Relaxed structures from a DFT study of Bi on As's site in Ga3AlAs4 (P-43m)

They can include metastable forms and reference structures, such as a clean host or a free molecule. Learned potentials proposed many of the starting structures, and made any amorphous part.

A periodic cell (6 Al, 23 As, 1 Bi and 18 Ga atoms), relaxed in r2SCAN:
48
Lattice="-5.6712 -5.6712 5.6712 -5.6712 5.6712 5.6712 -5.6712 0 -11.3425" pbc="T T T"
As -7.115 1.42 -7.077
Ga -8.404 -2.723 -5.772
Al -5.649 0.028 -5.687
Ga -8.519 2.826 -5.658
Bi -9.93 -4.258 -4.26
As -7.045 -1.372 -4.256
As -9.924 1.409 -4.257
Ga -2.845 -0.011 -2.867
Ga -11.323 2.828 -2.854
Ga -5.668 -2.828 -2.833
Ga -8.504 0.003 -2.839
Ga -5.646 2.812 -2.838
Ga -11.434 -2.718 -2.735
As -9.921 -1.367 -1.374
As -4.249 -1.417 -1.421
As -12.728 1.419 -1.437
As -7.085 1.415 -1.421
As -9.924 4.214 -1.381
Ga -8.498 -2.824 0
Al -11.341 0.029 0.036
Al -5.672 -0.007 -0.019
Ga -8.509 2.801 0.021
As -9.908 -4.251 1.399
As -12.726 -1.452 1.417
As -7.084 -1.403 1.414
As -4.254 1.415 1.373
As -7.087 4.234 1.412
As -9.922 1.414 1.454
Ga -5.672 -2.822 2.83
Ga -8.503 -0.011 2.848
Ga -2.838 0.029 2.794
Ga -5.665 2.803 2.806
Ga -14.075 -0.102 2.942
As -7.12 -4.249 4.211
As -4.25 -1.371 4.214
As -4.247 4.212 4.213
As -9.927 -1.418 4.256
As -12.722 1.425 4.289
As -7.086 1.414 4.25
Al -5.789 5.548 5.545
Ga -8.504 -2.83 5.663
Al -11.335 -0.012 5.691
Al -5.671 0.004 5.668
Ga -8.53 2.808 5.667
As -7.121 -1.376 7.085
As -9.946 1.417 7.096
As -7.122 4.215 7.085
Ga -8.526 0.028 8.511

A periodic cell (6 Al, 23 As, 1 Bi and 18 Ga atoms, charge +2, atomic moments summing to 1.3 μB), relaxed in r2SCAN:
48
Lattice="-5.6712 -5.6712 5.6712 -5.6712 5.6712 5.6712 -5.6712 0 -11.3425" pbc="T T T"
As -7.148 1.408 -7.039
Ga -8.317 -2.718 -5.847
Al -5.657 0.028 -5.669
Ga -8.542 2.824 -5.638
As -9.927 1.402 -4.254
Bi -9.938 -4.227 -4.241
As -7.061 -1.396 -4.238
Ga -2.851 -0.021 -2.868
Ga -11.304 2.827 -2.868
Ga -8.511 0.004 -2.836
Ga -5.639 2.808 -2.823
Ga -11.516 -2.722 -2.691
As -12.705 1.397 -1.469
As -7.052 -4.215 -1.383
As -9.915 -1.393 -1.392
As -4.246 -1.407 -1.418
As -7.086 1.415 -1.429
As -9.937 4.24 -1.397
Ga -8.504 -2.82 0.016
Al -11.322 0.023 0.022
Al -5.672 -0.001 -0.01
Ga -8.482 2.807 0.018
As -9.909 -4.247 1.407
As -12.714 -1.456 1.397
As -7.089 -1.395 1.414
As -1.446 -1.442 1.442
As -9.919 1.427 1.434
As -4.253 1.412 1.393
As -7.078 4.253 1.416
Ga -5.679 -2.821 2.808
Ga -8.506 0.003 2.836
Ga -2.848 0.025 2.816
Ga -11.309 2.846 2.839
Ga -5.682 2.799 2.805
Ga -13.973 -0.162 2.995
As -7.125 -4.216 4.212
As -9.925 -1.408 4.249
As -4.272 -1.403 4.235
As -4.234 4.226 4.219
As -7.083 1.418 4.255
Al -5.857 5.5 5.473
Ga -8.524 2.814 5.649
Ga -8.531 -2.826 5.667
Al -11.321 -0.011 5.687
Al -5.678 0.001 5.678
As -7.131 -1.388 7.079
As -9.938 1.437 7.09
Ga -8.531 0.027 8.488

A periodic cell (6 Al, 23 As, 1 Bi and 18 Ga atoms, charge +1, atomic moments summing to 0.7 μB), relaxed in r2SCAN with forces of up to 0.15 eV/Å left:
48
Lattice="-5.6712 -5.6712 5.6712 -5.6712 5.6712 5.6712 -5.6712 0 -11.3425" pbc="T T T"
As -7.11 1.421 -7.071
Ga -8.386 -2.715 -5.781
Al -5.64 0.038 -5.676
Ga -8.522 2.811 -5.658
Bi -9.924 -4.233 -4.255
As -7.041 -1.361 -4.256
As -9.923 1.407 -4.256
Ga -2.833 -0.02 -2.851
Ga -11.324 2.812 -2.855
Ga -5.661 -2.818 -2.838
Ga -8.504 0 -2.837
Ga -5.641 2.804 -2.834
Ga -11.457 -2.711 -2.73
As -7.08 -4.234 -1.413
As -9.923 -1.363 -1.376
As -4.249 -1.414 -1.415
As -12.737 1.419 -1.445
As -7.085 1.418 -1.421
As -9.942 4.21 -1.378
Ga -8.502 -2.818 0.002
Al -11.345 0.037 0.028
Al -5.668 -0.003 -0.011
Ga -8.507 2.797 0.022
As -9.885 -4.247 1.412
As -12.715 -1.463 1.399
As -7.083 -1.399 1.414
As -4.247 1.421 1.376
As -7.086 4.239 1.413
As -9.928 1.418 1.453
Ga -5.665 -2.816 2.827
Ga -8.508 -0.009 2.838
Ga -2.836 0.035 2.802
Ga -5.668 2.799 2.805
Ga -14.06 -0.171 2.945
As -7.093 -4.232 4.239
As -4.249 -1.367 4.216
As -7.086 1.417 4.249
As -4.233 4.214 4.212
As -9.927 -1.413 4.251
Al -5.802 5.494 5.543
Ga -8.511 -2.82 5.668
Al -11.346 -0.016 5.674
Al -5.669 0.004 5.667
Ga -8.529 2.801 5.665
As -7.126 -1.365 7.083
As -9.966 1.423 7.083
As -7.131 4.209 7.104
Ga -8.534 0.036 8.498

A periodic cell (12 Al, 47 As, 1 Bi and 36 Ga atoms), relaxed in r2SCAN:
96
Lattice="5.6712 11.3425 5.6712 5.6712 5.6712 -11.3425 -5.6712 11.3425 -5.6712" pbc="T T T"
Ga 0.005 14.176 -14.179
As 1.419 15.567 -12.726
Ga 2.831 8.509 -11.337
Ga 2.843 14.157 -11.327
Al 0.005 17.023 -11.343
Ga 2.834 19.853 -11.335
As 4.219 9.965 -9.922
As 1.411 12.76 -9.933
As -1.414 15.604 -9.937
As 4.258 15.596 -9.927
As 1.418 18.434 -9.922
As 4.257 21.275 -9.925
Ga 2.829 5.678 -8.507
Ga -0.003 8.511 -8.507
Ga -2.836 11.349 -8.513
Ga 2.807 11.362 -8.502
Ga 0.016 14.187 -8.535
Ga 5.666 14.178 -8.503
Ga 2.843 17.015 -8.508
Ga 5.672 19.854 -8.506
Ga 2.835 22.687 -8.505
Ga 5.568 8.616 -8.401
As 4.218 7.095 -7.053
As 1.405 9.933 -7.084
As -1.383 12.766 -7.124
As 4.247 12.761 -7.086
As 1.42 15.598 -7.098
As 7.083 15.594 -7.088
As 4.258 18.435 -7.089
As 1.415 21.273 -7.088
As 7.087 21.272 -7.088
As 4.252 24.104 -7.089
As 7.086 9.967 -7.047
Ga -2.729 14.287 -5.774
Ga 2.835 2.839 -5.674
Ga -2.837 8.504 -5.666
Ga 2.807 8.516 -5.654
Al -0.001 11.352 -5.665
Ga 2.834 14.183 -5.673
Ga 8.474 14.151 -5.667
Al 0.024 17.032 -5.687
Al 5.67 17.013 -5.674
Ga 2.844 19.86 -5.677
Al 5.671 22.688 -5.677
Al 5.655 11.361 -5.647
As 1.408 7.088 -4.258
As -1.384 9.895 -4.252
As 4.244 9.927 -4.251
Bi -4.26 12.755 -4.258
As 1.419 12.764 -4.252
As -1.376 15.639 -4.256
As 4.253 15.602 -4.255
As 9.886 15.56 -4.253
As 1.437 18.428 -4.276
As 7.082 18.432 -4.256
As 4.259 21.276 -4.259
As 7.066 12.757 -4.232
Ga 2.84 5.691 -2.864
Ga 0.004 19.823 -2.868
Ga 0.005 2.838 -2.84
Ga -2.835 5.671 -2.835
Ga 0.015 8.486 -2.828
Ga 5.669 8.512 -2.837
Ga 2.834 11.344 -2.828
Ga 0.006 14.181 -2.836
Ga 5.665 14.189 -2.826
Ga 2.837 17.016 -2.836
Ga -2.731 11.245 -2.731
As 1.42 4.293 -1.451
As 1.418 21.232 -1.456
As -1.415 7.083 -1.414
As 4.255 7.09 -1.424
As 1.415 9.925 -1.413
As -1.382 12.767 -1.381
As 4.252 12.763 -1.413
As 1.417 15.603 -1.414
As 7.084 15.604 -1.412
As -1.421 18.434 -1.42
As 4.253 18.433 -1.418
Al 0.005 5.675 0.005
Ga 2.839 8.506 -0.004
Al 0.017 11.343 0.017
Al 5.668 11.342 -0.001
Ga 2.836 14.182 0.002
Al -0.005 17.017 -0.005
Al 5.665 17.017 0
As 1.418 7.092 1.419
As 4.254 9.923 1.413
As 1.414 12.768 1.415
As 7.086 12.761 1.412
As 4.254 15.601 1.416
As 1.414 18.428 1.415
Ga 2.833 5.673 2.834
Ga 2.815 11.338 2.815
As 4.217 12.763 4.218
Al 5.552 11.224 5.553

A periodic cell (6 Al, 23 As, 1 Bi and 18 Ga atoms, charge +1, net moment 1 μB), relaxed in HSE06:
48
Lattice="-5.6712 -5.6712 5.6712 -5.6712 5.6712 5.6712 -5.6712 0 -11.3425" pbc="T T T"
As -7.11 1.418 -7.069
Ga -8.374 -2.701 -5.79
Al -5.644 0.035 -5.672
Ga -8.521 2.812 -5.659
Bi -9.927 -4.207 -4.258
As -9.924 1.41 -4.257
As -7.044 -1.363 -4.249
Ga -11.327 2.812 -2.856
Ga -5.656 -2.817 -2.841
Ga -8.503 0.01 -2.837
Ga -2.831 -0.019 -2.847
Ga -5.64 2.804 -2.83
Ga -11.471 -2.699 -2.723
As -7.089 -4.23 -1.421
As -9.917 -1.368 -1.384
As -4.25 -1.413 -1.415
As -12.735 1.418 -1.445
As -7.081 1.415 -1.417
As -9.945 4.209 -1.379
Ga -8.505 -2.816 0.006
Al -11.342 0.032 0.02
Al -5.666 -0.002 -0.006
Ga -8.502 2.801 0.021
As -9.888 -4.25 1.413
As -12.71 -1.467 1.395
As -7.084 -1.401 1.416
As -9.93 1.417 1.443
As -4.246 1.418 1.384
As -7.084 4.243 1.412
Ga -5.664 -2.817 2.824
Ga -8.511 -0.006 2.835
Ga -2.835 0.031 2.807
Ga -5.672 2.802 2.806
Ga -14.051 -0.192 2.949
As -7.084 -4.232 4.249
As -9.925 -1.414 4.25
As -4.255 -1.37 4.218
As -7.09 1.415 4.246
As -4.234 4.212 4.214
Al -5.801 5.483 5.549
Ga -8.514 -2.82 5.671
Al -11.347 -0.015 5.669
Al -5.671 0.011 5.665
Ga -8.532 2.8 5.661
As -7.126 -1.363 7.078
As -9.963 1.418 7.082
As -7.134 4.203 7.103
Ga -8.533 0.033 8.5

A periodic cell (6 Al, 23 As, 1 Bi and 18 Ga atoms, charge +2, net moment 2 μB), relaxed in HSE06:
48
Lattice="-5.6712 -5.6712 5.6712 -5.6712 5.6712 5.6712 -5.6712 0 -11.3425" pbc="T T T"
As -7.117 -1.433 -9.892
As -7.149 1.406 -7.034
Ga -8.308 -2.714 -5.856
Al -11.35 0.001 -5.66
Al -5.656 0.033 -5.665
Ga -8.546 2.825 -5.635
As -9.926 1.395 -4.255
Bi -9.945 -4.224 -4.236
As -7.06 -1.399 -4.238
Ga -2.846 -0.022 -2.862
Ga -11.302 2.827 -2.875
Ga -8.512 0.001 -2.836
Ga -5.645 2.808 -2.824
Ga -11.518 -2.721 -2.688
As -12.702 1.393 -1.473
As -7.053 -4.213 -1.39
As -9.917 -1.395 -1.391
As -4.246 -1.404 -1.412
As -7.089 1.412 -1.428
As -9.949 4.246 -1.401
Ga -8.508 -2.825 0.016
Al -11.317 0.028 0.021
Al -5.678 -0.002 -0.01
Ga -8.483 2.815 0.012
As -9.907 -4.25 1.414
As -12.708 -1.456 1.386
As -7.092 -1.401 1.411
As -9.914 1.426 1.432
As -4.261 1.412 1.392
As -7.077 4.256 1.411
Ga -5.68 -2.823 2.806
Ga -8.503 0 2.838
Ga -2.853 0.031 2.82
Ga -11.301 2.848 2.838
Ga -5.683 2.805 2.809
Ga -13.96 -0.179 2.998
As -7.12 -4.213 4.222
As -9.926 -1.412 4.247
As -4.277 -1.407 4.239
As -7.079 1.413 4.257
Al -5.859 5.49 5.468
Ga -8.516 2.818 5.65
Ga -8.533 -2.824 5.673
Al -11.322 -0.011 5.681
As -7.131 -1.387 7.082
As -9.943 1.44 7.08
Ga -8.535 0.035 8.482
As -9.898 -1.441 9.89

A periodic cell (6 Al, 23 As, 1 Bi and 18 Ga atoms, charge +1, net moment 1 μB), relaxed in DD-RSH-CAM:
48
Lattice="-5.6712 -5.6712 5.6712 -5.6712 5.6712 5.6712 -5.6712 0 -11.3425" pbc="T T T"
As -7.107 1.415 -7.066
Ga -8.373 -2.7 -5.789
Al -5.644 0.037 -5.672
Ga -8.521 2.811 -5.659
Bi -9.931 -4.215 -4.263
As -7.039 -1.359 -4.25
As -9.927 1.406 -4.26
Ga -11.327 2.812 -2.856
Ga -5.657 -2.817 -2.839
Ga -8.503 0.009 -2.837
Ga -2.831 -0.019 -2.848
Ga -5.64 2.804 -2.831
Ga -11.47 -2.698 -2.721
As -7.084 -4.233 -1.416
As -9.919 -1.363 -1.379
As -4.251 -1.41 -1.412
As -12.732 1.415 -1.443
As -7.079 1.414 -1.415
As -9.949 4.212 -1.376
Ga -8.504 -2.816 0.005
Al -11.341 0.034 0.021
Al -5.667 -0.003 -0.008
Ga -8.503 2.801 0.021
As -9.889 -4.251 1.41
As -12.708 -1.464 1.391
As -7.081 -1.398 1.413
As -9.932 1.415 1.443
As -4.249 1.415 1.379
As -7.081 4.245 1.409
Ga -5.665 -2.817 2.825
Ga -8.51 -0.006 2.836
Ga -2.835 0.032 2.806
Ga -5.671 2.8 2.804
Ga -14.05 -0.19 2.95
As -4.258 -1.367 4.221
As -7.087 1.413 4.248
As -4.237 4.213 4.215
As -7.082 -4.236 4.251
As -9.928 -1.412 4.253
Al -5.802 5.483 5.548
Ga -8.513 -2.821 5.67
Al -11.347 -0.014 5.669
Al -5.671 0.011 5.665
Ga -8.533 2.799 5.661
As -7.124 -1.361 7.074
As -9.967 1.415 7.08
As -7.133 4.205 7.101
Ga -8.534 0.033 8.499

A periodic cell (6 Al, 23 As, 1 Bi and 18 Ga atoms), relaxed in DD-RSH-CAM:
48
Lattice="-5.6712 -5.6712 5.6712 -5.6712 5.6712 5.6712 -5.6712 0 -11.3425" pbc="T T T"
As -7.11 1.415 -7.073
Ga -8.404 -2.723 -5.773
Al -5.649 0.029 -5.687
Ga -8.519 2.825 -5.659
Bi -9.934 -4.262 -4.264
As -7.04 -1.368 -4.261
As -9.928 1.405 -4.261
Ga -2.845 -0.012 -2.867
Ga -11.323 2.828 -2.854
Ga -5.667 -2.828 -2.833
Ga -8.504 0.002 -2.839
Ga -5.646 2.812 -2.839
Ga -11.434 -2.718 -2.736
As -9.925 -1.362 -1.369
As -4.253 -1.412 -1.416
As -12.723 1.415 -1.434
As -7.08 1.411 -1.417
As -9.928 4.219 -1.376
Ga -8.498 -2.825 0
Al -11.341 0.03 0.037
Al -5.673 -0.006 -0.018
Ga -8.509 2.8 0.02
As -9.911 -4.255 1.396
As -12.721 -1.448 1.413
As -7.079 -1.399 1.409
As -4.258 1.411 1.37
As -7.083 4.238 1.407
As -9.925 1.41 1.451
Ga -5.671 -2.822 2.83
Ga -8.503 -0.012 2.848
Ga -2.838 0.028 2.794
Ga -5.665 2.803 2.806
Ga -14.075 -0.103 2.941
As -7.115 -4.253 4.214
As -4.255 -1.366 4.219
As -4.252 4.217 4.218
As -9.931 -1.413 4.262
As -12.718 1.42 4.293
As -7.082 1.41 4.254
Al -5.789 5.549 5.545
Ga -8.504 -2.83 5.663
Al -11.335 -0.011 5.692
Al -5.671 0.006 5.668
Ga -8.53 2.807 5.666
As -7.116 -1.372 7.08
As -9.95 1.413 7.093
As -7.117 4.219 7.081
Ga -8.526 0.027 8.51

A periodic cell (6 Al, 23 As, 1 Bi and 18 Ga atoms, charge +2, net moment 2 μB), relaxed in DD-RSH-CAM:
48
Lattice="-5.6712 -5.6712 5.6712 -5.6712 5.6712 5.6712 -5.6712 0 -11.3425" pbc="T T T"
As -7.114 -1.43 -9.894
As -7.148 1.401 -7.031
Ga -8.308 -2.717 -5.852
Al -11.349 0 -5.66
Al -5.656 0.035 -5.663
Ga -8.546 2.825 -5.635
As -9.928 1.391 -4.257
Bi -9.949 -4.234 -4.243
As -7.056 -1.396 -4.24
Ga -2.846 -0.021 -2.863
Ga -11.302 2.826 -2.874
Ga -8.512 0 -2.836
Ga -5.646 2.809 -2.825
Ga -11.516 -2.724 -2.687
As -12.699 1.388 -1.471
As -7.048 -4.215 -1.386
As -9.918 -1.392 -1.387
As -4.248 -1.401 -1.409
As -7.088 1.41 -1.426
As -9.953 4.251 -1.399
Ga -8.507 -2.825 0.015
Al -11.315 0.029 0.022
Al -5.679 -0.001 -0.011
Ga -8.484 2.816 0.011
As -9.91 -4.251 1.412
As -12.707 -1.452 1.381
As -7.089 -1.397 1.408
As -9.916 1.425 1.43
As -4.263 1.408 1.388
As -7.074 4.259 1.409
Ga -5.68 -2.823 2.806
Ga -8.503 0 2.839
Ga -2.855 0.029 2.821
Ga -11.302 2.849 2.839
Ga -5.682 2.804 2.808
Ga -13.962 -0.175 2.997
As -7.119 -4.215 4.224
As -9.93 -1.408 4.25
As -4.281 -1.407 4.244
As -7.075 1.412 4.261
Al -5.858 5.492 5.469
Ga -8.534 -2.825 5.672
Al -11.322 -0.01 5.682
Ga -8.516 2.818 5.651
As -7.127 -1.386 7.079
As -9.945 1.438 7.078
Ga -8.535 0.034 8.481
As -9.901 -1.439 9.892

A periodic cell (6 Al, 23 As, 1 Bi and 18 Ga atoms, charge +1, atomic moments summing to 0.7 μB), relaxed in HSE06:
48
Lattice="-5.6712 -5.6712 5.6712 -5.6712 5.6712 5.6712 -5.6712 0 -11.3425" pbc="T T T"
As -7.109 1.418 -7.069
Ga -8.373 -2.7 -5.79
Al -5.644 0.035 -5.671
Ga -8.52 2.81 -5.658
Bi -9.927 -4.206 -4.257
As -9.926 1.411 -4.258
As -7.043 -1.363 -4.249
Ga -11.326 2.814 -2.855
Ga -5.656 -2.819 -2.841
Ga -8.504 0.011 -2.839
Ga -2.831 -0.02 -2.847
Ga -5.64 2.804 -2.829
Ga -11.472 -2.696 -2.721
As -7.088 -4.231 -1.419
As -9.917 -1.366 -1.383
As -4.251 -1.413 -1.415
As -12.735 1.418 -1.445
As -7.08 1.415 -1.417
As -9.945 4.208 -1.377
Ga -8.506 -2.816 0.007
Al -11.342 0.032 0.02
Al -5.666 -0.002 -0.006
Ga -8.501 2.799 0.022
As -9.888 -4.25 1.414
As -12.71 -1.467 1.395
As -7.084 -1.401 1.415
As -9.929 1.416 1.443
As -4.247 1.419 1.384
As -7.084 4.244 1.411
Ga -5.665 -2.817 2.823
Ga -8.509 -0.006 2.836
Ga -2.835 0.032 2.806
Ga -5.672 2.803 2.804
Ga -14.05 -0.194 2.952
As -7.084 -4.232 4.248
As -9.925 -1.413 4.249
As -4.254 -1.37 4.218
As -7.088 1.415 4.245
As -4.234 4.21 4.214
Al -5.804 5.48 5.545
Ga -8.515 -2.82 5.67
Al -11.346 -0.014 5.669
Al -5.671 0.011 5.665
Ga -8.533 2.799 5.659
As -7.127 -1.363 7.077
As -9.963 1.418 7.082
As -7.135 4.203 7.102
Ga -8.534 0.033 8.499

A periodic cell (6 Al, 23 As, 1 Bi and 18 Ga atoms), relaxed in HSE06:
48
Lattice="-5.6712 -5.6712 5.6712 -5.6712 5.6712 5.6712 -5.6712 0 -11.3425" pbc="T T T"
As -7.115 1.42 -7.077
Ga -8.404 -2.723 -5.772
Al -5.649 0.028 -5.687
Ga -8.519 2.826 -5.658
Bi -9.93 -4.258 -4.26
As -7.045 -1.372 -4.256
As -9.924 1.409 -4.257
Ga -2.845 -0.011 -2.867
Ga -11.323 2.828 -2.854
Ga -5.668 -2.828 -2.833
Ga -8.504 0.003 -2.839
Ga -5.646 2.812 -2.838
Ga -11.434 -2.718 -2.735
As -9.921 -1.367 -1.374
As -4.249 -1.417 -1.421
As -12.728 1.419 -1.437
As -7.085 1.415 -1.421
As -9.924 4.214 -1.381
Ga -8.498 -2.824 0
Al -11.341 0.029 0.036
Al -5.672 -0.007 -0.019
Ga -8.509 2.801 0.021
As -9.908 -4.251 1.399
As -12.726 -1.452 1.417
As -7.084 -1.403 1.414
As -4.254 1.415 1.373
As -7.087 4.234 1.412
As -9.922 1.414 1.454
Ga -5.672 -2.822 2.83
Ga -8.503 -0.011 2.848
Ga -2.838 0.029 2.794
Ga -5.665 2.803 2.806
Ga -14.075 -0.102 2.942
As -7.12 -4.249 4.211
As -4.25 -1.371 4.214
As -4.247 4.212 4.213
As -9.927 -1.418 4.256
As -12.722 1.425 4.289
As -7.086 1.414 4.25
Al -5.789 5.548 5.545
Ga -8.504 -2.83 5.663
Al -11.335 -0.012 5.691
Al -5.671 0.004 5.668
Ga -8.53 2.808 5.667
As -7.121 -1.376 7.085
As -9.946 1.417 7.096
As -7.122 4.215 7.085
Ga -8.526 0.028 8.511

A periodic cell (6 Al, 23 As, 1 Bi and 18 Ga atoms, charge +2, atomic moments summing to 1.3 μB), relaxed in HSE06:
48
Lattice="-5.6712 -5.6712 5.6712 -5.6712 5.6712 5.6712 -5.6712 0 -11.3425" pbc="T T T"
As -7.118 -1.434 -9.893
As -7.149 1.407 -7.034
Ga -8.307 -2.715 -5.856
Al -11.349 0 -5.661
Al -5.656 0.034 -5.664
Ga -8.545 2.825 -5.633
As -9.927 1.396 -4.255
Bi -9.946 -4.222 -4.235
As -7.059 -1.399 -4.239
Ga -2.847 -0.023 -2.862
Ga -11.302 2.828 -2.874
Ga -8.513 0.002 -2.838
Ga -5.645 2.808 -2.824
Ga -11.52 -2.719 -2.685
As -12.701 1.393 -1.473
As -7.053 -4.214 -1.39
As -9.916 -1.394 -1.39
As -4.247 -1.405 -1.412
As -7.089 1.411 -1.429
As -9.949 4.247 -1.4
Ga -8.508 -2.825 0.016
Al -11.316 0.029 0.022
Al -5.678 -0.001 -0.01
Ga -8.482 2.813 0.013
As -9.907 -4.25 1.415
As -12.708 -1.454 1.386
As -7.091 -1.401 1.411
As -9.913 1.425 1.433
As -4.261 1.413 1.392
As -7.077 4.256 1.41
Ga -5.68 -2.824 2.806
Ga -8.502 0 2.839
Ga -2.853 0.031 2.819
Ga -11.302 2.847 2.837
Ga -5.683 2.806 2.808
Ga -13.961 -0.18 2.999
As -7.121 -4.215 4.221
As -9.926 -1.411 4.247
As -4.276 -1.407 4.239
As -7.078 1.414 4.257
Al -5.861 5.488 5.466
Ga -8.517 2.817 5.649
Ga -8.534 -2.824 5.672
Al -11.321 -0.011 5.681
As -7.131 -1.387 7.082
As -9.943 1.44 7.08
Ga -8.535 0.035 8.482
As -9.898 -1.442 9.89

A periodic cell (6 Al, 24 As and 18 Ga atoms), relaxed in DD-RSH-CAM:
48
Lattice="-5.6712 -5.6712 5.6712 -5.6712 5.6712 5.6712 -5.6712 0 -11.3425" pbc="T T T"
As -7.086 1.415 -7.091
Ga -8.53 -2.837 -5.695
Al -5.679 -0.008 -5.679
Ga -8.53 2.834 -5.695
As -7.094 -1.419 -4.265
As -4.274 1.418 -4.272
As -9.916 -4.265 -4.249
As -9.916 1.406 -4.249
Ga -11.362 -2.838 -2.867
Ga -2.862 -0.003 -2.869
Ga -11.362 2.833 -2.867
Ga -5.671 -2.83 -2.836
Ga -8.481 -0.003 -2.803
As -9.937 -1.424 -1.422
As -4.248 -1.419 -1.406
As -12.758 1.415 -1.419
As -7.068 1.417 -1.399
As -9.937 4.247 -1.422
Ga -8.507 -2.835 0
Al -11.35 -0.009 -0.008
Al -5.664 -0.008 0.009
Ga -8.507 2.836 0
As -12.765 -1.419 1.407
As -7.076 -1.425 1.422
As -1.41 -1.395 1.409
As -9.945 1.418 1.399
As -4.255 1.416 1.419
As -7.076 4.247 1.422
Ga -11.342 -2.83 2.835
Ga -8.533 -0.003 2.802
Ga -2.836 0.003 2.835
Ga -5.652 -2.838 2.867
Ga -14.152 -0.003 2.869
Ga -5.652 2.833 2.867
As -7.097 -4.265 4.249
As -7.097 1.406 4.249
As -9.919 -1.419 4.265
As -4.261 -1.395 4.263
As -12.74 1.417 4.272
Al -5.672 -5.651 5.672
Ga -8.484 -2.837 5.694
Al -11.335 -0.008 5.68
Al -5.672 0.02 5.672
Ga -8.484 2.834 5.694
As -7.081 -1.395 7.08
As -9.927 1.416 7.09
Ga -8.507 0.003 8.507
As -9.932 -1.395 9.934

A periodic cell (6 Al, 23 As, 1 Bi and 18 Ga atoms, charge +1, atomic moments summing to 0.7 μB), relaxed in DD-RSH-CAM:
48
Lattice="-5.6712 -5.6712 5.6712 -5.6712 5.6712 5.6712 -5.6712 0 -11.3425" pbc="T T T"
As -7.113 1.418 -7.067
Ga -8.391 -2.718 -5.806
Al -5.667 0.044 -5.66
Ga -8.545 2.825 -5.689
Bi -9.932 -4.247 -4.27
As -7.054 -1.372 -4.257
As -9.912 1.406 -4.254
Ga -2.859 -0.01 -2.878
Ga -11.351 2.825 -2.897
Ga -8.486 0.004 -2.803
Ga -11.474 -2.717 -2.747
As -12.721 1.418 -1.455
As -7.064 -4.243 -1.393
As -9.936 -1.378 -1.38
As -4.256 -1.413 -1.421
As -7.072 1.423 -1.403
As -9.991 4.217 -1.379
Ga -8.511 -2.83 0.004
Al -11.337 0.039 0.013
Al -5.66 -0.006 -0.002
Ga -8.507 2.828 0.008
As -9.915 -4.241 1.405
As -12.735 -1.442 1.383
As -7.069 -1.421 1.412
As -1.458 -1.439 1.417
As -9.933 1.423 1.425
As -4.25 1.411 1.397
As -7.076 4.252 1.405
Ga -11.332 -2.84 2.838
Ga -8.523 -0.009 2.801
Ga -2.837 0.016 2.823
Ga -11.336 2.839 2.826
Ga -5.66 2.82 2.828
Ga -5.65 -2.838 2.853
Ga -14.02 -0.219 3.038
As -7.094 -4.255 4.243
As -4.268 -1.369 4.235
As -7.097 1.412 4.237
As -4.241 4.229 4.207
As -9.912 -1.421 4.258
Al -5.789 5.499 5.545
Ga -8.489 -2.837 5.695
Al -11.312 -0.017 5.686
Al -5.667 0.039 5.663
Ga -8.508 2.825 5.67
As -7.103 -1.36 7.063
As -9.934 1.421 7.088
Ga -8.509 0.016 8.499

A periodic cell (6 Al, 23 As, 1 Bi and 18 Ga atoms), relaxed in DD-RSH-CAM:
48
Lattice="-5.6712 -5.6712 5.6712 -5.6712 5.6712 5.6712 -5.6712 0 -11.3425" pbc="T T T"
As -7.112 1.406 -7.066
Ga -8.41 -2.718 -5.806
Al -11.338 0.028 -5.667
Al -5.639 0.015 -5.685
Ga -8.54 2.824 -5.687
Bi -9.938 -4.238 -4.276
As -7.044 -1.38 -4.265
As -9.914 1.405 -4.247
Ga -2.859 -0.008 -2.876
Ga -11.346 2.831 -2.876
Ga -5.673 -2.838 -2.827
Ga -8.479 -0.002 -2.808
Ga -5.662 2.826 -2.832
Ga -11.472 -2.722 -2.75
As -9.931 -1.384 -1.384
As -4.251 -1.421 -1.41
As -12.722 1.412 -1.442
As -7.07 1.412 -1.396
As -9.923 4.23 -1.415
Ga -8.506 -2.843 -0.003
Al -11.326 0.027 0.02
Al -5.664 -0.015 0.004
Ga -8.508 2.833 0.004
As -9.927 -4.253 1.403
As -12.714 -1.463 1.376
As -7.078 -1.427 1.417
As -1.441 -1.431 1.415
As -9.929 1.427 1.427
As -4.26 1.41 1.405
As -7.075 4.24 1.42
Ga -8.528 -0.009 2.811
Ga -2.837 0.012 2.821
Ga -5.653 -2.838 2.862
Ga -14.061 -0.11 2.868
Ga -5.656 2.821 2.85
As -7.13 -4.255 4.221
As -4.266 -1.361 4.231
As -4.256 4.239 4.23
As -9.922 -1.42 4.268
As -12.731 1.394 4.279
As -7.097 1.404 4.253
Al -5.788 5.575 5.555
Ga -8.495 -2.838 5.698
Al -11.328 -0.009 5.695
Ga -8.5 2.825 5.693
As -7.112 -1.364 7.074
As -9.934 1.414 7.1
Ga -8.514 0.013 8.51

A periodic cell (6 Al, 23 As, 1 Bi and 18 Ga atoms, charge +2, atomic moments summing to 1.3 μB), relaxed in DD-RSH-CAM:
48
Lattice="-5.6712 -5.6712 5.6712 -5.6712 5.6712 5.6712 -5.6712 0 -11.3425" pbc="T T T"
As -7.132 1.408 -7.041
Ga -8.371 -2.72 -5.865
Al -11.346 0.029 -5.657
Al -5.66 0.021 -5.67
Ga -8.553 2.826 -5.668
As -7.078 -1.406 -4.258
Bi -9.948 -4.257 -4.242
As -9.915 1.399 -4.245
Ga -2.868 -0.014 -2.878
Ga -11.337 2.833 -2.895
Ga -5.658 -2.827 -2.837
Ga -8.486 0 -2.806
Ga -5.653 2.827 -2.827
Ga -11.503 -2.724 -2.717
As -12.709 1.403 -1.462
As -7.033 -4.225 -1.362
As -9.922 -1.394 -1.39
As -4.254 -1.409 -1.41
As -7.075 1.42 -1.41
As -9.953 4.258 -1.424
Ga -8.514 -2.832 0.009
Al -11.322 0.027 0.014
Al -5.67 -0.006 0.001
Ga -8.496 2.832 0.007
As -9.93 -4.249 1.402
As -12.715 -1.45 1.37
As -7.08 -1.416 1.411
As -1.448 -1.421 1.434
As -9.935 1.433 1.417
As -4.253 1.407 1.403
As -7.071 4.259 1.418
Ga -5.663 -2.836 2.835
Ga -8.525 -0.003 2.803
Ga -2.842 0.019 2.831
Ga -5.666 2.811 2.835
Ga -13.936 -0.155 3.001
As -7.121 -4.231 4.221
As -4.296 -1.384 4.242
As -9.908 -1.42 4.261
As -7.088 1.407 4.254
Al -5.863 5.491 5.461
Ga -8.493 -2.837 5.699
Al -11.3 -0.024 5.695
Ga -8.507 2.82 5.668
As -7.108 -1.373 7.077
As -9.932 1.427 7.096
Ga -8.515 0.019 8.495
As -9.904 -1.429 9.894
